DFT results

At the MACE-MPA-0 (machine-learned potential) level, AgCu$_4$ (C2/m) ((100) plane strained biaxially by -1%) shows a V/N of 13 Å³/atom.

According to PET-MAD-S 1.6 (machine-learned potential), Mg4SSe3 (P3m1) has a V/N of 25 Å³/atom.

At the MACE-MPA-0 (machine-learned potential) level, Al2AsSb (F-43m) (-1% biaxial strain in the (001) plane) shows a V/N of 26 Å³/atom.

At the rigid-ion Morse (force field) level, Ba2SnTiO6 (Fm-3m) (+2% uniaxial strain along [001]) shows a V/N of 13 Å³/atom.

According to DFT-LDA, Ta$_4$GeC$_3$ (P-43m) has a V/N of 16 Å³/atom.

According to DFT (PBE), ordered Ga$_{0.75}$Al$_{0.25}$N (Cm) (ordered Cm structure with 29% unlike-atom pairs) has a V/N of 11 Å³/atom.

According to DFT (PBE), ordered InP$_{0.2}$As$_{0.4}$Sb$_{0.4}$ (Cm) has a V/N of 32 Å³/atom.

At the DFT (PBEsol) level, SnSi$_3$CGe$_3$ (Cm) shows a V/N of 19 Å³/atom.